Relaxed structures from a DFT study of B on C's site at the Si core of the 90° Shockley partial in SiC (F-43m)

They can include metastable forms and reference structures, such as a clean host or a free molecule. Learned potentials proposed many of the starting structures, and made any amorphous part.

The defect in the dipole's cell (BC287Si288, charge -1), relaxed in r2SCAN:
576
Lattice="15.0888 -15.1411 0.0158 16.9147 15.1411 -0.0209 0 0 12.3218" pbc="T T T"
Si 17.459 -12.286 0.011
C 12.055 -10.417 0.011
Si 13.838 -9.779 0.01
C 8.444 -7.885 0.018
C 13.825 -7.884 0.008
Si 15.609 -7.254 0.007
C 15.646 -5.363 0.007
C 20.928 -5.379 0.007
Si 22.7 -4.786 0.023
Si 6.599 -4.703 0.014
Si 12.091 -4.719 0.003
Si 17.432 -4.733 0.005
C 22.754 -2.899 0.025
C 27.845 -2.916 0.008
C 6.521 -2.833 0.013
C 12.199 -2.83 0.002
C 17.54 -2.844 0.002
Si 2.878 -2.193 0.011
Si 14.031 -2.198 0.005
C 2.61 -0.307 0.029
C 14.294 -0.315 0.003
Si 0.811 0.321 0.003
Si 6.056 0.377 0.016
C 16.277 2.211 -0.001
C 27.267 2.157 0.006
Si 18.077 2.843 -0.004
Si 29.044 2.829 -0.006
Si 12.818 2.898 -0.001
C 18.152 4.733 0.002
C 23.549 4.682 0.03
C 12.868 4.767 0.007
Si 25.352 5.331 0.006
Si 14.628 5.378 0.004
Si 19.948 5.354 0.006
C 9.341 7.244 -0.002
C 19.964 7.25 0.004
C 14.637 7.257 0.007
Si 11.104 7.852 0.021
Si 16.401 7.889 0.001
Si 21.754 7.885 0.008
C 11.082 9.716 0.049
C 16.364 9.776 -0.003
C 21.727 9.778 -0.002
Si 12.828 10.355 0.007
Si 18.129 10.411 -0.006
C 18.03 12.299 -0.015
Si 14.471 12.908 -0.017
Si 23.544 2.757 0.066
Si 24.523 -2.323 0.172
Si 10.893 0.511 0.164
C 25.056 -0.499 0.607
Si 8.813 0.53 1.241
C 26.59 -0.493 1.317
C 13.052 -12.936 1.547
C 14.738 -10.406 1.549
C 20.028 -10.36 1.533
Si 16.507 -9.771 1.548
C 11.132 -7.892 1.55
C 16.492 -7.884 1.547
C 21.776 -7.878 1.539
Si 12.931 -7.255 1.55
Si 18.262 -7.249 1.545
C 18.293 -5.367 1.545
Si 20.067 -4.752 1.546
Si 9.378 -4.674 1.52
Si 14.772 -4.729 1.548
C 20.15 -2.867 1.541
C 9.436 -2.772 1.473
C 14.881 -2.837 1.55
Si 11.342 -2.164 1.534
Si 16.696 -2.203 1.541
C 22.172 -0.381 1.491
C 16.937 -0.317 1.527
Si 18.76 0.312 1.499
Si 30.174 0.311 1.512
C 3.257 2.231 1.534
C 13.646 2.218 1.541
C 18.96 2.2 1.529
C 8.45 2.356 1.487
Si 15.421 2.849 1.541
Si 20.794 2.805 1.535
Si 4.981 2.909 1.514
Si 10.197 2.947 1.528
C 15.496 4.737 1.544
C 20.846 4.709 1.544
C 26.244 4.665 1.54
C 10.225 4.802 1.541
Si 6.698 5.403 1.507
Si 11.99 5.383 1.546
Si 17.274 5.368 1.542
C 17.29 7.259 1.542
Si 13.748 7.874 1.548
Si 19.071 7.892 1.541
C 13.715 9.751 1.55
C 19.04 9.787 1.537
Si 15.464 10.396 1.537
Si 20.823 10.433 1.534
C 15.371 12.281 1.525
Si 17.111 12.931 1.524
C 16.884 14.822 1.518
Si 14.815 -12.296 1.55
Si 11.133 -9.805 1.553
Si 23.546 -7.293 1.551
Si 7.547 -7.231 1.561
C 12.969 -5.355 1.55
C 23.543 -5.444 1.56
C 7.554 -5.306 1.551
Si 25.292 -4.838 1.626
C 3.824 -2.814 1.555
Si 21.925 -2.271 1.555
Si 26.966 -2.329 1.556
Si 5.617 -2.138 1.559
C 5.306 -0.252 1.614
C 11.764 -0.317 1.592
Si 3.478 0.341 1.564
Si 13.496 0.322 1.558
Si 26.269 2.728 1.553
Si 22.654 5.33 1.569
C 11.991 7.247 1.558
C 22.667 7.25 1.551
C 25.264 -2.994 1.716
C 24.383 2.108 1.658
Si 23.92 0.233 1.87
C 9.116 -0.282 2.939
Si 8.613 -2.106 3.023
C 29.276 -0.336 3.011
Si 21.34 0.27 3.02
Si 27.402 0.264 2.964
Si 7.577 2.96 3.019
C 7.577 4.814 3.048
C 15.713 -12.926 3.09
Si 17.465 -12.287 3.091
C 12.051 -10.424 3.09
C 17.394 -10.401 3.088
Si 13.835 -9.783 3.088
Si 19.15 -9.758 3.082
C 8.444 -7.888 3.099
C 13.825 -7.889 3.088
C 19.131 -7.884 3.084
Si 15.609 -7.256 3.086
Si 20.895 -7.272 3.081
Si 10.24 -7.236 3.089
C 15.648 -5.366 3.086
C 20.904 -5.414 3.086
C 10.264 -5.318 3.081
Si 22.67 -4.845 3.093
Si 12.084 -4.708 3.092
Si 17.432 -4.733 3.084
Si 6.656 -4.633 3.091
C 22.677 -3.018 3.091
C 27.848 -2.902 3.103
C 12.174 -2.812 3.103
C 17.537 -2.846 3.082
C 6.65 -2.667 3.09
Si 2.868 -2.196 3.087
Si 14.025 -2.191 3.093
Si 19.326 -2.222 3.078
C 2.613 -0.306 3.089
C 14.302 -0.306 3.113
C 19.547 -0.333 3.057
Si 0.82 0.322 3.072
Si 10.872 0.343 3.093
Si 16.105 0.325 3.087
C 11.02 2.237 3.062
C 16.286 2.213 3.079
C 21.658 2.157 3.098
C 27.243 2.163 3.066
C 5.822 2.356 3.068
Si 18.086 2.842 3.074
Si 29.033 2.818 3.061
Si 12.789 2.853 3.078
C 12.848 4.736 3.085
C 18.16 4.736 3.08
C 23.546 4.681 3.13
Si 25.353 5.328 3.088
Si 9.343 5.401 3.073
Si 14.618 5.363 3.083
Si 19.957 5.36 3.084
C 14.63 7.245 3.086
C 9.339 7.256 3.084
C 19.977 7.265 3.081
Si 11.107 7.848 3.103
Si 16.396 7.883 3.082
Si 21.773 7.908 3.086
C 11.091 9.701 3.131
C 16.36 9.771 3.078
C 21.764 9.83 3.076
Si 12.827 10.358 3.095
Si 18.125 10.408 3.074
C 18.025 12.296 3.065
Si 14.466 12.917 3.057
Si 6.013 0.501 3.202
Si 23.532 2.758 3.187
Si 24.357 -2.347 3.269
C 23.845 -0.513 3.733
Si 8.105 0.507 4.257
C 22.305 -0.501 4.406
C 26.733 -0.38 4.549
C 13.037 -12.94 4.623
Si 14.809 -12.301 4.628
C 14.734 -10.41 4.629
C 20.028 -10.36 4.631
Si 11.152 -9.784 4.632
Si 16.504 -9.774 4.628
C 11.144 -7.879 4.627
C 16.489 -7.887 4.627
C 21.776 -7.874 4.623
Si 12.938 -7.25 4.628
Si 18.259 -7.253 4.624
Si 23.546 -7.283 4.639
Si 7.546 -7.229 4.638
C 12.976 -5.355 4.626
C 18.288 -5.373 4.625
C 23.544 -5.427 4.646
C 7.552 -5.3 4.634
Si 20.061 -4.764 4.624
Si 9.37 -4.664 4.627
Si 14.777 -4.729 4.626
C 20.136 -2.89 4.622
C 3.808 -2.83 4.623
C 14.889 -2.84 4.626
C 9.409 -2.739 4.626
Si 21.907 -2.327 4.613
Si 26.96 -2.272 4.633
Si 16.699 -2.203 4.623
Si 5.58 -2.141 4.626
C 16.942 -0.317 4.623
Si 3.418 0.335 4.644
Si 13.443 0.338 4.65
Si 18.742 0.316 4.604
Si 30.152 0.308 4.571
C 3.252 2.23 4.622
C 13.641 2.222 4.622
C 18.949 2.206 4.618
C 8.436 2.322 4.552
Si 15.423 2.847 4.619
Si 20.775 2.821 4.622
Si 26.339 2.807 4.639
Si 4.979 2.909 4.618
Si 10.193 2.899 4.598
C 15.495 4.736 4.623
C 20.84 4.721 4.628
C 26.28 4.71 4.624
C 10.215 4.768 4.609
Si 6.697 5.405 4.595
Si 11.983 5.369 4.627
Si 17.275 5.366 4.621
C 11.987 7.236 4.639
C 17.29 7.257 4.621
C 22.665 7.26 4.632
Si 13.747 7.867 4.628
Si 19.071 7.888 4.621
C 13.716 9.742 4.629
C 19.038 9.781 4.614
Si 15.463 10.396 4.617
Si 20.818 10.425 4.614
C 15.369 12.286 4.603
Si 17.111 12.932 4.602
C 16.884 14.824 4.585
Si 25.301 -4.826 4.685
C 25.278 -2.974 4.741
Si 11.301 -2.153 4.654
C 5.163 -0.28 4.678
C 11.598 -0.269 4.695
C 24.557 2.142 4.743
Si 22.648 5.343 4.65
Si 24.988 0.259 4.955
C 7.817 -0.285 5.962
Si 8.323 -2.138 6.097
C 19.635 -0.336 6.105
C 29.358 -0.34 6.127
Si 21.513 0.261 6.05
Si 27.566 0.263 6.082
C 21.69 2.159 6.139
C 5.871 2.259 6.145
Si 7.587 2.935 6.102
C 7.576 4.794 6.128
Si 9.343 5.386 6.148
C 18.031 12.299 6.147
Si 14.471 12.907 6.144
C 15.707 -12.927 6.17
Si 17.458 -12.285 6.172
C 12.056 -10.418 6.172
C 17.393 -10.396 6.168
Si 13.838 -9.78 6.171
Si 19.147 -9.741 6.162
C 8.444 -7.882 6.179
C 13.826 -7.885 6.169
C 19.136 -7.866 6.164
Si 15.61 -7.254 6.168
Si 20.905 -7.25 6.162
Si 10.244 -7.242 6.167
C 15.647 -5.363 6.168
C 20.927 -5.377 6.168
C 10.276 -5.332 6.154
Si 22.7 -4.785 6.184
Si 6.603 -4.691 6.174
Si 12.093 -4.715 6.165
Si 17.433 -4.732 6.166
C 22.753 -2.899 6.186
C 27.845 -2.917 6.169
C 6.525 -2.803 6.168
C 12.2 -2.825 6.165
C 17.541 -2.843 6.164
Si 2.877 -2.193 6.173
Si 14.036 -2.196 6.166
Si 19.337 -2.219 6.155
C 2.611 -0.307 6.191
C 14.302 -0.313 6.168
Si 0.81 0.321 6.164
Si 16.095 0.323 6.155
Si 6.046 0.361 6.177
C 16.28 2.213 6.161
C 27.267 2.157 6.167
C 11.075 2.35 6.153
Si 18.079 2.844 6.157
Si 23.544 2.758 6.227
Si 29.044 2.828 6.155
Si 12.825 2.899 6.161
C 18.154 4.735 6.163
C 23.549 4.683 6.191
C 12.869 4.766 6.167
Si 25.353 5.333 6.167
Si 14.629 5.378 6.165
Si 19.95 5.357 6.167
C 9.34 7.243 6.159
C 14.637 7.256 6.168
C 19.967 7.255 6.164
Si 11.104 7.851 6.181
Si 16.401 7.889 6.162
Si 21.757 7.891 6.169
C 11.082 9.715 6.209
C 16.364 9.776 6.158
C 21.732 9.791 6.159
Si 12.827 10.355 6.168
Si 18.129 10.411 6.155
Si 24.523 -2.323 6.332
Si 10.921 0.501 6.291
C 25.056 -0.5 6.768
Si 8.819 0.503 7.309
C 26.59 -0.494 7.478
C 9.412 -2.737 7.614
C 8.45 2.319 7.621
C 13.052 -12.937 7.708
Si 14.815 -12.296 7.711
C 14.738 -10.407 7.71
C 20.028 -10.362 7.689
Si 11.134 -9.806 7.713
Si 16.507 -9.771 7.709
C 11.134 -7.893 7.708
C 16.492 -7.884 7.707
C 21.774 -7.876 7.697
Si 12.932 -7.255 7.71
Si 23.546 -7.293 7.712
Si 7.547 -7.228 7.722
Si 18.262 -7.249 7.706
C 12.97 -5.354 7.71
C 18.293 -5.367 7.706
C 23.542 -5.443 7.721
C 7.552 -5.297 7.71
Si 20.067 -4.751 7.708
Si 9.371 -4.662 7.672
Si 14.774 -4.729 7.709
C 20.151 -2.867 7.702
C 3.825 -2.811 7.718
C 14.883 -2.836 7.711
Si 21.925 -2.271 7.716
Si 26.965 -2.329 7.717
Si 16.697 -2.203 7.703
Si 5.613 -2.139 7.734
Si 11.338 -2.15 7.69
C 22.172 -0.38 7.652
C 11.76 -0.297 7.75
C 16.938 -0.316 7.691
Si 3.479 0.343 7.724
Si 13.5 0.328 7.721
Si 18.761 0.312 7.662
Si 30.173 0.311 7.672
C 3.257 2.23 7.693
C 13.649 2.221 7.703
C 18.961 2.201 7.691
Si 26.269 2.728 7.714
Si 20.794 2.806 7.696
Si 4.98 2.907 7.678
Si 10.199 2.945 7.685
Si 15.424 2.85 7.703
C 15.496 4.738 7.705
C 20.847 4.711 7.705
C 26.244 4.665 7.701
C 10.219 4.797 7.7
Si 22.655 5.331 7.73
Si 6.694 5.407 7.667
Si 11.988 5.38 7.707
Si 17.275 5.369 7.703
C 11.989 7.244 7.719
C 17.291 7.26 7.703
C 22.668 7.253 7.712
Si 13.747 7.873 7.709
Si 19.072 7.893 7.703
C 13.714 9.75 7.711
C 19.042 9.788 7.698
Si 15.463 10.396 7.699
Si 20.823 10.434 7.699
C 15.37 12.281 7.686
Si 17.111 12.931 7.685
C 16.883 14.821 7.678
Si 25.292 -4.838 7.787
C 5.326 -0.253 7.769
C 24.384 2.108 7.819
C 25.263 -2.994 7.877
Si 23.92 0.233 8.031
C 9.101 -0.275 9.012
Si 27.402 0.264 9.125
C 15.713 -12.926 9.249
C 17.394 -10.4 9.248
Si 13.836 -9.783 9.249
Si 19.15 -9.758 9.242
C 13.825 -7.889 9.248
C 19.131 -7.884 9.244
Si 15.609 -7.256 9.247
Si 20.896 -7.272 9.242
Si 10.24 -7.236 9.243
C 15.648 -5.366 9.247
C 20.904 -5.414 9.247
C 10.264 -5.319 9.228
Si 12.082 -4.705 9.249
Si 17.432 -4.734 9.246
C 17.537 -2.846 9.243
Si 19.326 -2.222 9.24
Si 8.611 -2.099 9.195
C 2.614 -0.306 9.244
C 19.548 -0.334 9.219
C 29.276 -0.336 9.172
Si 0.821 0.322 9.23
Si 21.341 0.27 9.181
C 11.016 2.239 9.22
C 16.285 2.213 9.241
C 27.243 2.163 9.227
C 5.816 2.363 9.227
Si 18.085 2.842 9.236
Si 29.033 2.818 9.222
Si 12.786 2.854 9.239
Si 7.575 2.953 9.171
C 12.847 4.736 9.246
C 18.159 4.736 9.241
C 7.575 4.812 9.197
Si 25.353 5.328 9.248
Si 9.34 5.4 9.235
Si 14.617 5.363 9.244
Si 19.956 5.36 9.245
C 14.629 7.245 9.247
C 9.338 7.256 9.243
C 19.977 7.265 9.242
Si 16.396 7.883 9.243
Si 21.773 7.908 9.248
C 16.36 9.771 9.239
C 21.764 9.83 9.238
Si 18.126 10.408 9.236
C 18.026 12.296 9.226
Si 14.466 12.917 9.218
Si 17.465 -12.286 9.253
C 12.052 -10.425 9.25
C 8.444 -7.887 9.258
Si 22.67 -4.845 9.254
Si 6.657 -4.631 9.259
C 22.677 -3.018 9.252
C 27.848 -2.903 9.264
C 12.169 -2.806 9.258
C 6.651 -2.666 9.257
Si 2.871 -2.195 9.253
Si 14.023 -2.191 9.253
C 14.293 -0.307 9.277
Si 10.858 0.345 9.253
Si 16.1 0.324 9.25
C 21.658 2.157 9.259
Si 23.533 2.758 9.348
C 23.546 4.681 9.291
Si 11.107 7.847 9.264
C 11.091 9.701 9.291
Si 12.827 10.358 9.257
Si 24.357 -2.348 9.43
Si 6.021 0.508 9.369
C 23.845 -0.513 9.894
Si 8.13 0.518 10.383
C 22.305 -0.501 10.567
C 26.733 -0.38 10.71
Si 30.153 0.309 10.732
C 8.435 2.35 10.692
C 16.885 14.824 10.744
C 13.037 -12.939 10.784
Si 14.809 -12.301 10.789
C 14.735 -10.41 10.79
C 20.027 -10.356 10.79
Si 11.151 -9.783 10.791
Si 16.505 -9.774 10.789
C 11.142 -7.878 10.785
C 16.489 -7.887 10.788
C 21.778 -7.877 10.783
Si 18.259 -7.254 10.785
Si 23.547 -7.283 10.8
Si 7.545 -7.232 10.799
Si 12.937 -7.25 10.787
C 12.974 -5.355 10.784
C 18.288 -5.374 10.786
C 23.545 -5.427 10.807
C 7.552 -5.309 10.795
Si 20.061 -4.766 10.785
Si 25.301 -4.826 10.846
Si 9.374 -4.677 10.78
Si 14.776 -4.729 10.786
C 20.136 -2.891 10.783
C 3.813 -2.828 10.787
C 9.426 -2.777 10.771
C 14.887 -2.841 10.787
Si 21.907 -2.328 10.774
Si 26.96 -2.272 10.794
Si 11.289 -2.161 10.815
Si 16.697 -2.204 10.784
Si 5.592 -2.131 10.802
C 5.152 -0.271 10.83
C 16.94 -0.318 10.784
Si 3.419 0.336 10.802
Si 13.421 0.338 10.815
Si 18.741 0.315 10.765
C 3.25 2.232 10.782
C 13.634 2.221 10.783
C 18.948 2.205 10.78
Si 15.418 2.845 10.78
Si 20.774 2.82 10.783
Si 26.339 2.807 10.799
Si 4.977 2.914 10.782
Si 10.187 2.907 10.755
C 15.493 4.735 10.784
C 20.839 4.72 10.789
C 26.28 4.71 10.784
C 10.217 4.775 10.77
Si 22.647 5.341 10.811
Si 6.7 5.4 10.755
Si 11.983 5.371 10.789
Si 17.273 5.365 10.782
C 11.988 7.238 10.8
C 17.289 7.256 10.782
C 22.664 7.256 10.792
Si 13.748 7.868 10.789
Si 19.07 7.888 10.782
C 13.717 9.743 10.79
C 19.038 9.781 10.776
Si 15.463 10.397 10.778
Si 20.819 10.426 10.778
C 15.369 12.286 10.764
Si 17.111 12.932 10.764
C 25.278 -2.974 10.902
C 11.556 -0.269 10.868
C 24.557 2.142 10.903
Si 24.988 0.259 11.116
B 7.876 -0.306 12.117
Si 21.513 0.26 12.211
Si 27.567 0.263 12.243
C 15.707 -12.926 12.332
C 17.394 -10.396 12.33
Si 19.149 -9.741 12.324
C 19.137 -7.866 12.326
Si 20.907 -7.254 12.323
Si 10.243 -7.244 12.327
C 10.276 -5.34 12.315
Si 8.355 -2.18 12.268
Si 19.337 -2.22 12.315
C 19.635 -0.337 12.265
C 29.359 -0.339 12.288
Si 16.089 0.323 12.314
C 21.69 2.158 12.3
C 5.861 2.278 12.306
C 11.066 2.354 12.311
Si 7.588 2.925 12.263
C 7.579 4.792 12.29
Si 9.344 5.386 12.311
